Calculated properties

Crystal, Space group, System, Theory, Remark, Result
tetragonal TiNb4Ru5 intermetallic, P4/mmm, "[001], [100] shear strain component = +5.4%", rSCAN, -, density of states within about 0.2 eV of the Fermi energy 0.920 states/eV per atom
vanadium chloride VCl3, -, "two-dimensional structure, in-plane ε_xx = ε_yy = +4.5%", DFT-r2SCAN, -, density of states within about 0.2 eV of the Fermi energy 0.576 states/eV per atom; spin polarization near the Fermi level 100 %; maximum spin magnetic moment on a single atom 1.951 Bohr magnetons
monoclinic iron cobalt nickel boride Fe2CoNiB4, Pm, -, DFT-PBEsol, -, density of states within about 0.2 eV of the Fermi energy 0.516 states/eV per atom; spin polarization near the Fermi level -60.81 %; maximum spin magnetic moment on a single atom 0.570 Bohr magnetons
rhombohedral Ni4AgCuSn2 intermetallic, R-3m, "(0001) biaxial strain, ε = +0.8%", DFT-PBE, -, density of states within about 0.2 eV of the Fermi energy 0.567 states/eV per atom; strain energy E_s 1.480 meV atom⁻¹; mean in-plane stress (negative in compression) 2.073 GPa
hexagonal YGaSn intermetallic, P-62m, -, DFT-PBEsol, -, density of states within about 0.2 eV of the Fermi energy 0.400 states/eV per atom
hexagonal tantalum phosphide TaP, P-6m2, -, WC, -, density of states within about 0.2 eV of the Fermi energy 0.148 states/eV per atom; mean magnitude of the group velocity on the Fermi surface 4.145 10⁵ m/s
WMoN2, P3m1, -, LDA (VWN), -, density of states within about 0.2 eV of the Fermi energy 0.676 states/eV per atom; mean magnitude of the group velocity on the Fermi surface 3.542 10⁵ m/s
orthorhombic Ta2NbW3 intermetallic, Cmmm, "(001) biaxial strain, ε = +2%", DFT-r2SCAN, -, density of states within about 0.2 eV of the Fermi energy 0.701 states/eV per atom; strain energy E_s 13.22 meV atom⁻¹; mean in-plane stress (negative in compression) 6.203 GPa
orthorhombic Fe2Co2PdNi3 intermetallic, Pmm2, "[100], [010] shear strain component = +4.5%", DFT-PBE, -, density of states within about 0.2 eV of the Fermi energy 0.736 states/eV per atom; spin polarization near the Fermi level -56.89 %; maximum spin magnetic moment on a single atom 2.940 Bohr magnetons
TaNb2HfC3, R3m, -, BLYP, -, density of states within about 0.2 eV of the Fermi energy 0.441 states/eV per atom
hexagonal GaSeTeTl, P63mc, -, PBE+D3, doubtful, density of states within about 0.2 eV of the Fermi energy 0.095 states/eV per atom
B2 LaMg, -, "(001) biaxial strain, ε = -3%", PBE+D3(BJ), -, density of states within about 0.2 eV of the Fermi energy 0.993 states/eV per atom; mean magnitude of the group velocity on the Fermi surface 3.883 10⁵ m/s; strain energy E_s 7.803 meV atom⁻¹; mean in-plane stress (negative in compression) -1.332 GPa
tetragonal ordered PbGe0.5Sn0.5, P-4m2, -, DFT (LDA), -, density of states within about 0.2 eV of the Fermi energy 0.186 states/eV per atom; mean magnitude of the group velocity on the Fermi surface 6.694 10⁵ m/s
cubic GdRu2 intermetallic, Fd-3m, "(001) biaxial strain, ε = +2.4%", WC, -, density of states within about 0.2 eV of the Fermi energy 1.093 states/eV per atom; spin polarization near the Fermi level 14.87 %; maximum spin magnetic moment on a single atom 6.971 Bohr magnetons
C2Ti3 MXene, P63/mmc, at a pressure of 8 GPa, DFT-PBEsol, doubtful, density of states within about 0.2 eV of the Fermi energy 0.275 states/eV per atom
HfNb3, P-6m2, -, DFT-PBE, -, density of states within about 0.2 eV of the Fermi energy 1.343 states/eV per atom; mean magnitude of the group velocity on the Fermi surface 3.776 10⁵ m/s
trigonal CGe3, P3m1, -, SCAN, -, density of states within about 0.2 eV of the Fermi energy 0.165 states/eV per atom; mean magnitude of the group velocity on the Fermi surface 4.486 10⁵ m/s
tetragonal Br3Mg2PbSb, P4/mmm, at a pressure of 2 GPa, DFT (LDA), -, density of states within about 0.2 eV of the Fermi energy 0.136 states/eV per atom
fluorite-type AuIn2, -, -, DFT-PBEsol, -, density of states within about 0.2 eV of the Fermi energy 0.347 states/eV per atom; mean magnitude of the group velocity on the Fermi surface 11.43 10⁵ m/s; G_Hill 22.49 GPa; polycrystalline Young's modulus (Hill) 61.17 GPa; elastic tensor component C11 97.22 GPa; elastic tensor component C12 60.48 GPa
monoclinic GeMo3NbSi3, Pm, -, DFT-PBE, -, density of states within about 0.2 eV of the Fermi energy 0.477 states/eV per atom
orthorhombic titanium palladium germanide TiPdGe2, Pmn21, -, DFT-PBE, -, density of states within about 0.2 eV of the Fermi energy 0.350 states/eV per atom
hexagonal tantalum tungsten nitride Ta4WN5, P-6m2, "+2% strain along the [0001] axis, no transverse cell relaxation", DFT-r2SCAN, -, density of states within about 0.2 eV of the Fermi energy 0.243 states/eV per atom; strain energy E_s 10.04 meV atom⁻¹; longitudinal stress in uniaxial tension (+) or compression (−) 14.81 GPa
monoclinic tantalum molybdenum sulfide TaMoS4, Cm, -, DFT (LDA), -, density of states within about 0.2 eV of the Fermi energy 0.457 states/eV per atom
trigonal WMo2 intermetallic, P-3m1, "+1% equibiaxial strain in (0001), other strain components zero", DFT-PBEsol, -, density of states within about 0.2 eV of the Fermi energy 0.570 states/eV per atom; mean magnitude of the group velocity on the Fermi surface 7.399 10⁵ m/s; strain energy E_s 5.724 meV atom⁻¹; mean in-plane stress (negative in compression) 6.312 GPa
hexagonal C2SiW, P63mc, at a pressure of 5 GPa, rev-vdW-DF2, -, density of states within about 0.2 eV of the Fermi energy 0.452 states/eV per atom
tetragonal AsBaPSn2, P4mm, at a pressure of 6 GPa, rSCAN, doubtful, density of states within about 0.2 eV of the Fermi energy 0.366 states/eV per atom
tetragonal vanadium niobium carbide V3NbC4, P4/mmm, -, rev-vdW-DF2, -, density of states within about 0.2 eV of the Fermi energy 0.552 states/eV per atom
orthorhombic Ta2Mo3Co3 intermetallic, Amm2, at a pressure of 6 GPa, DFT-PBE, -, density of states within about 0.2 eV of the Fermi energy 1.227 states/eV per atom
tetragonal ordered Sc0.5Ga0.5N, P4/mmm, at the lattice parameters of ScInN2, DFT-PBE, doubtful, density of states within about 0.2 eV of the Fermi energy 0.056 states/eV per atom
trigonal tin zirconium tungsten selenide SnZrWSe6, P3m1, -, DFT-PBEsol, -, density of states within about 0.2 eV of the Fermi energy 0.237 states/eV per atom
monoclinic platinum nickel silicide PtNi3Si4, Pm, "(001) biaxial strain, ε = -0.5%", DFT-PBEsol, -, density of states within about 0.2 eV of the Fermi energy 0.294 states/eV per atom; strain energy E_s 0.596 meV atom⁻¹; mean in-plane stress (negative in compression) -1.537 GPa
PtAuHg2Ge2, R-3m, -, DFT-PBE, -, density of states within about 0.2 eV of the Fermi energy 0.433 states/eV per atom